Li2AgPb, (110)-oriented slab, approximately 9 Å thick, with Na on the outermost Pb sites
functional: DFT-PBEsol
calculated electronic band gap: 0.00 eV

SnSiO4 (C222_1)
functional: DFT (LDA)
calculated electronic band gap: 2.90 eV

W2S3Se, atomically thin sheet
functional: DFT-PBEsol
remark: doubtful
conduction band minimum below the vacuum level: 3.51 eV

orthorhombic BaPbO3, neutral Pb monovacancy, 30-atom supercell
functional: DFT-PBEsol
avg. 1NN radial relaxation around the defect (+ outward, − inward): 0.100 Å
largest host-atom relaxation distance: 0.262 Å

Nb2CSn MAX phase (P63/mmc), neutral C-on-Sn antisite, 32-atom cell
functional: DFT-PBEsol
avg. 1NN radial relaxation around the defect (+ outward, − inward): -0.034 Å
largest host-atom relaxation distance: 0.130 Å

TiSi (Fm-3m), (110) surface, 9.0 Å film
functional: DFT-PBEsol
work function φ: 4.54 eV

TaNbCN (Imm2)
functional: DFT-PBE
lattice parameter along the a axis: 3.006 Å
length of lattice vector b: 11.50 Å
lattice parameter c: 5.205 Å
ρ: 11.07 g/cm^3
mean nearest-neighbor separation: 2.244 Å
smallest interatomic separation: 2.233 Å

L12 CuPt3
functional: DFT-PBEsol
polycrystalline shear wave velocity: 2.097 km s⁻¹
Debye temperature from elastic constants: 290.2 K

GdInN2 (R-3m), (11-20) surface, 3.5 Å film
functional: HSE06+D3(BJ)
net magnetic moment μ: 1.75 Bohr magnetons per atom

Sn3Ge3Se3Te2S (Amm2)
functional: DFT-PBEsol
remark: doubtful: the cell and its end members may not have kept one structure
ΔE_mix vs. Amm2 SnGeSeTe and Amm2 SnGeSeS: 11.57 meV per atom

C1b MnPtSb (110), 11.0 Å slab
functional: DFT-PBE
mean nearest-neighbor separation: 2.641 Å
slab thickness between the outermost nuclei: 9.197 Å
smallest interatomic separation: 2.536 Å

PdNiSi2 (010) (Pmc2_1), 17.5 Å slab
functional: DFT-PBE
remark: doubtful: it includes the strain energy of another functional's geometry
surface energy per unit area: 1.71 J/m²

A-type Y2O3 (11-20) (P-3m1), 11.0 Å slab
functional: DFT (LDA)
calculated electronic band gap: 2.83 eV
expt.: bulk Y2O3 (Ia-3): band gap 5.6 eV (approximate)

alpha-CsHF2 (100) (I4/mcm), 15.3 Å slab
functional: DFT-r2SCAN
ionization potential: 7.92 eV

InGaS2 (R3m), sheet, 2 layers
functional: PBE+D3(BJ)
cleavage energy Ecl: 0.30 J/m²

Si3CGe2 (Cm), B dopant on a C site (site 1 of 2), site fraction 1/6
functional: DFT-PBE
near-Fermi-level density of states (DOS, window half-width ≈ 0.4 eV): 0.122 states/eV per atom

MgZn3O4 (Pm-3m)
functional: SevenNet-l3i5 (machine-learned potential)
highest Γ-point phonon frequency of the simulation cell: 438.7 cm⁻¹
ΔE_mix vs. Fm-3m MgO and Fm-3m ZnO: -1.254 meV per atom

SnHfO4 (Cmmm), (100) surface, 13.5 Å film
functional: DFT-PBEsol
surface energy per unit area: 1.04 J/m²

InGa2Al3As2P4 (P1), neutral Ga-on-Al antisite (site 2 of 3), 36-atom supercell
functional: DFT-HSE06
calculated maximum gap around the Fermi energy: 2.046 eV
calculated gap between the highest occupied and lowest unoccupied levels: 2.046 eV

HfZrC2 (11-20) (R-3m), 8.2 Å slab
functional: DFT-PBEsol
near-Fermi-level density of states (DOS, window half-width ≈ 0.2 eV): 0.402 states/eV per atom

Cd2HgSeTe2 (Imm2)
functional: PET-MAD-S 1.6+D3(BJ) (machine-learned potential)
frequency of the lowest Γ-point optical mode (negative values denote imaginary frequencies): 15.53 cm⁻¹

SbAs2P (Pm)
functional: PW91
near-Fermi-level density of states (DOS, window half-width ≈ 0.4 eV): 0.201 states/eV per atom
ΔE_mix vs. R3m AsP and R3m SbAs: 53.98 meV per atom

Fe2AsI, Te dopant on an As site in a sheet, 25% Te doping
functional: DFT-PBE
remark: doubtful
work function φ: 5.07 eV

InAlS3 (P6_3/mmc), neutral In monovacancy, 30-atom supercell
functional: DFT (LDA)
avg. 1NN radial relaxation around the defect (+ outward, − inward): -0.025 Å
largest host-atom relaxation distance: 0.214 Å